Simulation summary

Hf2Ni3Ge4 (space group Cmce), compare: mixture by RPBE → GGA-RPBE energy gap 0.00 eV
chromium oxybromide (CrOBr) (space group Pmmn), compare: mixture by RPBE → GGA-RPBE energy gap 0.56 eV
ScCu2GeSi (space group P4/nmm), compare: mixture by RPBE → GGA-RPBE energy gap 0.00 eV
ZrTa6B14 (space group P6/m), compare: mixture by RPBE → GGA-RPBE energy gap 0.00 eV